Computed values

With r2SCAN, we obtain for Hf2PtZn in P4/mmm a reflectance at 450 nm of 46 %, a reflectance at 550 nm of 56 %, a reflectance at 633 nm of 58 % and a reflectance at 650 nm of 58 %. With r²SCAN+U+rVV10, we obtain for potassium bismuth nickel bromide (KBiNiBr6) in P312, No. 149 a Ni-site μ_spin magnitude (incl. SOC) of 1.66 μB. Calculations on manganese iron nickel silicide (MnFeNiSi) in F-43m, No. 216 with r2SCAN yield a computed band gap of the insulating spin channel of 0.72 eV. With r2SCAN, we obtain for CaCuN in Cmcm an E_hull of 78 meV/atom, an atomisation energy per atom of 4.17 eV atom⁻¹ and a crystal density of 3.83 g cm⁻³. With r²SCAN+rVV10 shifted to the HSE06 gap, we obtain for sodium cerium scandium selenide (Na3CeSc3Se8) in R-3m, No. 166 an ordinary-ray index of refraction at a wavelength of 589 nm of 3.00 and a refractive index n in the crystallographic c direction at λ = 589 nm of 2.51. Calculations on the Nb-W-Mo compound NbW2Mo in Immm, No. 71 with r2SCAN yield an imaginary part of the interband dielectric function at 3 eV of 22 and an imaginary part of the interband dielectric function at 5 eV of 24. With HSE06, we obtain for KAm(SO4)2 in P-1 a computed bandgap of 3.44 eV. Calculations on strontium aluminum silicide (SrAl3Si) in I4mm, No. 107 with r2SCAN yield a mean interband ε″ (800–2500 nm) of 20.